tetragonal Sc4Ge2Sb (I-42d, tetragonal), substitutional Ga on the Sb site (Ga_Sb), sublattice concentration 1/4 by DFT (r2SCAN) → energy of substitution 0.8 eV
tetragonal ScZr5Zn4 (P4/mmm, tetragonal) by PET-MAD-S 1.6 (machine-learned potential) (remark: doubtful: it relaxed to a cell whose proportions differ from the given one's by over 8%; without LO-TO splitting) → top zone-centre optical mode 190 cm^-1
chalcopyrite CuBSe2, substitutional S on the Se site (S_Se), sublattice concentration 1/16 by DFT-PBEsol → energy of substitution -0.5 eV
monoclinic WAlO4 (C2/m, monoclinic), substitutional Sc on the W site (Sc_W), sublattice concentration 1/6 by DFT-PBEsol → energy of substitution -2.5 eV
chalcopyrite CdGeAs2, substitutional Cu on the Ge site (Cu_Ge), sublattice concentration 1/8 by r2SCAN+D3(BJ) → energy of substitution 1.6 eV
tetragonal CoPtNi2 (I-4m2, tetragonal), neutral Co-site vacancy (V_Co), supercell of 32 atoms by DFT (r2SCAN) → mean outward NN displacement Δr around the defect -0.015 angstrom, maximum atomic displacement in the host lattice 0.036 angstrom
hexagonal Ta3S4 (P6_3/m, hexagonal) by LAK → density of states N(E) averaged over approximately EF ± 0.4 eV 0.361 states/eV per atom
hexagonal TaNbCN (P6_3mc, hexagonal) by DFT (LDA) → density of states N(E) averaged over approximately EF ± 0.4 eV 0.316 states/eV per atom
Sr2Cu3Al6, (10-10)-cut slab, thickness: approx. 13 Å, indexing: ordered cell by MGGAC → density of states N(E) averaged over approximately EF ± 0.2 eV 0.304 states/eV per atom
tetragonal Ca3Al2O6(101) surface (I4/mmm, tetragonal), film thickness 3.6 Å by hybrid DFT (HSE06) → average nearest-neighbor distance 1.939 angstrom, slab thickness d between the centres of the outermost atoms 3.292 angstrom, separation of the closest pair of atoms 1.763 angstrom
tetragonal Ti4Nb3C3N4 (I4mm, tetragonal) by DFT (r2SCAN) → unit-cell edge length a 3.086 angstrom, lattice constant c 30.41 angstrom
orthorhombic Ba3NiRu2Ir3Sb6 (F222, orthorhombic) by DFT (r2SCAN) → density of states N(E) averaged over approximately EF ± 0.4 eV 0.569 states/eV per atom
trigonal Ti6Bi2As (P31m, trigonal), neutral Bi-site vacancy (V_Bi), supercell of 27 atoms by TPSS → density of states N(E) averaged over approximately EF ± 0.4 eV 1.007 states/eV per atom
tetragonal Zr2N (I4_1/amd, tetragonal) by DFT-PBEsol → V/N 16 A^3/atom
rhombohedral K3Na3AsP2H3 (R3, rhombohedral) by BLYP → direction-averaged hole mass mh (harmonic mean) 1.000 m_0, excess enthalpy over a mechanical mixture of P3m1 KNaPH and P3m1 KNaAsH 0.654 meV per atom
tetragonal PdNi2Al3 (P4/mmm, tetragonal) by r2SCAN+rVV10 → formation energy from the elements -0.7 eV per atom
monoclinic CuAu2Te4 (C2/m, monoclinic) by BEEF-vdW (remark: doubtful: it includes the strain energy of another functional's geometry) → formation energy from the elements 0.1 eV per atom
Sc5MnCu4 (P4/mmm), (110) surface, 9.0 Å film by HISS (remark: doubtful: it includes the strain energy of another functional's geometry) → surface energy per unit area 1.3 J m-2
orthorhombic In2Se(001) surface (Cmcm, orthorhombic), film thickness 6.0 Å by DFT-PBEsol → surface energy per unit area 0.3 J m-2
As4Sb4TeSe5 (P2/m) by mBEEF (remark: doubtful: it includes the strain energy of another functional's geometry) → excess enthalpy over a mechanical mixture of R-3m As2Sb2Te3 and R-3m As2Sb2Se3 14.95 meV per atom
tetragonal MgLi2SiS4 (I-42m, tetragonal) by DFT-PBEsol → direction-averaged hole mass mh (harmonic mean) 1.424 m_0, G_Hill 18.57 GPa, E_VRH 49.09 GPa, C11 68.13 GPa, C12 45.24 GPa, C13 35.13 GPa
monoclinic Na2InRhSe4 (P2/m, monoclinic) by rev-vdW-DF2 (remark: doubtful: it includes the strain energy of another functional's geometry) → excess enthalpy over a mechanical mixture of R-3m NaRhSe2 and R-3m NaInSe2 15.74 meV per atom
tetragonal InBi (P4/nmm, tetragonal), substitutional Te on the In site (Te_In), sublattice concentration 1/16 by r2SCAN+rVV10 (remark: doubtful) → energy of substitution 0.7 eV
monoclinic Ru2Al3Ga (C2, monoclinic) by PET-OMat-S+D3(BJ) (machine-learned potential) → V/N 14 A^3/atom
Ba2H2BrCl3 (Pm) by WC (remark: doubtful: it includes the strain energy of another functional's geometry) → formation energy from the elements -1.9 eV per atom
cubic MnHfF6 (Fm-3m, cubic), neutral Mn-on-Hf antisite (Mn_Hf), 32-atom supercell, referenced to the pure elements by DFT-PBEsol → energy of formation 7.1 eV
GaAl2In2BP6 (Cm) by DFT-PBEsol → V/N 20 A^3/atom
MgNbRuAl (F-43m) by hybrid DFT (HSE06) → theoretical bandgap energy 0.8 eV
monoclinic La8Al2Ge(001) surface (C2/m, monoclinic), film thickness 20.1 Å by r2SCAN+SOC → workfunction 2.7 eV
rhombohedral MoBiF6 (R-3, rhombohedral), neutral Bi-on-Mo antisite (Bi_Mo), supercell of 32 atoms by PBEsol+DMFT → maximum PM-phase persistent d-shell moment 2.878 μB, maximum instantaneous local moment of a d shell 2.970 μB
orthorhombic HfTiNi2Si2 (Pmn2_1, orthorhombic), neutral Ni-site vacancy (V_Ni) (12-fold site), 24-atom supercell, referenced to the pure elements by PET-OMat-S (machine-learned potential) → energy of formation 2.0 eV
In5NP4 (Cm), neutral In interstitial, 30-atom cell, from the pure elements by hybrid DFT (HSE06) (remark: doubtful: it includes the strain energy of another functional's geometry) → energy of formation 0.7 eV